First-principles data

methylated amorphous SiO2 (a model of SiOCH), with 2.8 Si-CH3 and 1.4 OH per nm², reaction [C3H8Si]H* + RuO4 → [C3H8Si]ORuO2(OH)* at a full inhibitor layer of (dimethylamino)trimethylsilane (bound by SiMe3(NMe2) + H* → SiC3H9* + C2H7N; 0.7 per nm²), 1.45 nm² cell, gas at 10 Pa by transition-state theory on ωB97M-V//r2SCAN+rVV10 (remark: not checked against measurements; an unconfirmed saddle; its electronic state is in doubt; one patch of a glass that a learned potential made; the slab may have a lower form; with estimated vibrations) => Arrhenius activation energy of the reaction from the adsorbed state (250 °C) 1.23 eV, log10 of the rate constant of the reaction from the adsorbed state in s⁻¹ (250 °C) -0.2, log10 of the reverse rate constant in s⁻¹ (250 °C) -12.6, log10 of the forward rate per site in s⁻¹, ignoring the reverse reaction (250 °C) -6.8
elementary step Ta(CH<sub>2</sub>)* → Ta* + CH<sub>2</sub>* on the Si-terminated TaSi<sub>2</sub>(10-12) slab by RPBE//rev-vdW-DF2 (remark: this method puts whole depositions too far uphill; the surface itself rearranges) => reaction energy (each species adsorbed separately) 0.53 eV